Simulation summary

[r2SCAN+rVV10] Rb2Pt2CrS4 (space group Fmmm): heat of formation = -0.9 eV/atom
[r2SCAN] potassium strontium oxide K2Sr8O9 (space group R-3m): ρ = 4.17 g/cc, E_compound − E_competing phases = 31 meV per atom, cohesive energy of the solid = 4.85 eV/atom, density of states at the Fermi level = 0.11 per eV per atom
[r2SCAN] palladium gold antimonide PdAuSb4 (space group P2_1/c): total magnetic moment per atom = 0.0 μB per atom
[r2SCAN+D3] YOBr (space group Pmmn): heat of formation = -3.2 eV/atom
[PBE] CaHf(BO3)2 (space group R-3): theoretical band gap = 5.0 eV
[PBE0] Cu(OH)F (space group P2_1/c): maximum magnetic moment on an individual atom = 0.79 μB, Js = 0.29 T, lowest energy among non-FM spin configurations, referenced to FM = 2 meV per magnetic atom
[DD-r2SCANH with spin-orbit coupling] silver zirconium fluoride Ag6ZrF14 (space group C2/m): theoretical band gap = 1.3 eV
[PBE] intermetallic GdPd6Pt (space group Fm-3m): ρ = 12.50 g/cc, E_compound − E_competing phases = 0 meV per atom, cohesive energy of the solid = 4.38 eV/atom, density of states at the Fermi level = 1.11 per eV per atom
[HSE06] HgBF4 (space group C2/m): atomic volume = 17 Å³/atom
[r2SCAN] LaYS3 (space group Fddd): atomic volume = 29 Å³/atom
[HSE06] scandium zirconium sulfide Sc2ZrS5 (space group C2/m): theoretical Eg^dir = 2.15 eV
[PBE] intermetallic LiLaPtPb (space group F-43m): atomic volume = 22 Å³/atom
[PBE] MgSeO3 (space group Pnma): total magnetic moment per atom = 0.0 μB per atom
[r2SCAN+rVV10] FeGaN2 (space group Pna21): theoretical band gap = 1.7 eV
[r2SCAN] europium nickel phosphide EuNiP (space group P6_3/mmc): total magnetic moment per atom = 2.2 μB per atom
[r2SCAN+rVV10] CsAlGe2O6 (space group I41/a): heat of formation = -2.3 eV/atom
[r2SCAN+rVV10] RhOF (space group Pmmn): total magnetic moment per atom = 0.0 μB per atom
[r2SCAN+U] radium titanium rhenium oxide Ra2TiReO6 (space group P4mm): maximum magnetic moment on an individual atom = 1.20 μB, Js = 0.00 T, lowest energy among non-FM spin configurations, referenced to FM = -352 meV per magnetic atom
[r2SCAN+U] strontium lanthanum titanium oxide SrLaTiO4 (space group Fmm2): atomic volume = 14 Å³/atom
[r2SCAN+rVV10] CuSiO3 (space group Pmma): energy difference ΔE = E(AFM) − E(FM) with both states in the same structure = -2.4 meV per magnetic atom, shift in FM stabilisation energy relative to antiparallel order for each 1% of volume expansion = 0.00 meV per magnetic atom, moment magnitude with parallel spin alignment relative to that with antiparallel alignment = 1.00, relative volume excess of the ferromagnetic state over the antiparallel spin state = 0.00 %
[r2SCAN+U] lithium copper vanadium fluoride LiCuVF7 (space group C2): heat of formation = -2.7 eV/atom
[PBE] ordered Rb0.5K0.5Au (space group I4_1/amd): atomic volume = 43 Å³/atom
[r2SCAN+U] cesium cobalt oxide Cs3Co4O8 (space group P1): total magnetic moment per atom = 0.1 μB per atom
[r2SCAN, on the structure from r2SCANh] BaBeGe2S6 (space group P1): optical relative permittivity at the r²SCAN level = 5.40